Simulation summary

transition-state theory on optB88-vdW//r²SCAN+rVV10 gives MoOCl4 adsorbed on amorphous HfO₂ surface bearing 6.7 OH groups per nm² (1.19 nm² cell, gas at 10 Pa) (remark: not checked against measurements; includes a rearrangement of the surface; one patch of a glass that a learned potential made) a log10 θ_mol,eq (fractional, non-reactive) at 250 °C of 0.0. transition-state theory on rev-vdW-DF2//r²SCAN+rVV10 predicts that tetrakis(ethylmethylamido)hafnium adsorbed on noncrystalline SiO₂ with a surface Si-CH₃ concentration of 4.1 per nm² (1.45 nm² cell, gas at 10 Pa) (remark: not checked against measurements; one patch of a glass that a learned potential made; the slab may have a lower form) has a log10 θ_mol,eq (fractional, non-reactive) at 250 °C of -8.8. transition-state theory on r²SCAN+rVV10 predicts that Mo(CO)6 adsorbed on a full inhibitor layer of aniline (bound by aniline → C6H6N* + ½ H2; 4.5 per nm²) on bare TiN(100) (1.78 nm² cell, gas at 10 Pa) (remark: not checked against measurements; with estimated vibrations) has a log10 θ_mol,eq (fractional, non-reactive) at 250 °C of -10.3. transition-state theory on rev-vdW-DF2//r²SCAN+rVV10 predicts that MoCl5 adsorbed on a full inhibitor layer of phenylphosphonic acid (bound by PhPO3H2 → PC6H6O3* + ½ H2; 2.0 per nm²) on pristine W(110) (1.48 nm² cell, gas at 10 Pa) (remark: not checked against measurements; the adsorbed precursor is ionized, so this holds only at about one per cell; with estimated vibrations) has a log10 θ_mol,eq (fractional, non-reactive) at 400 °C of 0.0. transition-state theory on optB88-vdW//r²SCAN+rVV10 gives H2 adsorbed on β-Si3N4(0001) with 6.0 OH and 6.0 NH per nm², carrying the product of O-H* + Ru(EtCp)(dmpd) → O-Ru(EtCp)* + Hdmpd (1.50 nm² cell, gas at 10 Pa) (remark: not checked against measurements; includes a rearrangement of the surface; the reference surface relaxed to a lower form; the slab has a lower form) a log10 θ_mol,eq (fractional, non-reactive) at 250 °C of -5.8. transition-state theory on r²SCAN+rVV10 gives tricarbonyl(trimethylenemethane)ruthenium adsorbed on a full inhibitor layer of pivalic acid (bound by tBuCOOH → C5H9O2* + ½ H2; 3.4 per nm²), less one molecule per cell, on pristine Cu(111) (1.48 nm² cell, gas at 10 Pa) (remark: not checked against measurements; the inhibitors move aside, over an unknown barrier; with estimated vibrations) a log10 θ_mol,eq (fractional, non-reactive) at 250 °C of -2.7. transition-state theory on r²SCAN+rVV10 predicts that H2 adsorbed on a full inhibitor layer of CF3COOH (bound by CF3COOH → C2O2F3* + ½ H2; 6.3 per nm²) on pristine Ru(0001) (1.57 nm² cell, gas at 10 Pa) (remark: this method missed its lab check on layers' densities and losses) has a log10 θ_mol,eq (fractional, non-reactive) at 250 °C of -4.9. transition-state theory on rev-vdW-DF2//r²SCAN+rVV10 gives MoCl5 adsorbed on a full inhibitor layer of pinacolborane (bound by HBpin → BC6H12O2* + ½ H2; 2.6 per nm²) on pristine Mo(110) (1.54 nm² cell, gas at 10 Pa) (remark: not checked against measurements; each molecule is taken to wait as the bound ion; the adsorbed precursor is ionized, so this holds only at about one per cell; with estimated vibrations) a log10 θ_mol,eq (fractional, non-reactive) at 400 °C of -0.3. transition-state theory on HSE06-D3(BJ)//r²SCAN+rVV10 gives Mo(CO)6 adsorbed on a full inhibitor layer of octylphosphonic acid (bound by OctPO3H2 → OctPO3H2*; 4.5 per nm²) on amorphous Al₂O₃ surface bearing 7.2 OH groups per nm² (1.11 nm² cell, gas at 10 Pa) (remark: not checked against measurements; one patch of a glass that a learned potential made; the reference layer relaxed to a lower form; the slab has a lower form; with estimated vibrations) a log10 θ_mol,eq (fractional, non-reactive) at 250 °C of -8.2. transition-state theory on r²SCAN+rVV10 predicts that H2 adsorbed on disordered RuO2 layer on Ru(0001), with 3.8 OH per nm² (a model of ruthenium's native oxide), carrying the product of O-H* + MoOCl4 → O-MoOCl3* + HCl (1.57 nm² cell, gas at 10 Pa) (remark: not checked against measurements; one patch of a glass that a learned potential made) has a log10 θ_mol,eq (fractional, non-reactive) at 250 °C of -8.3.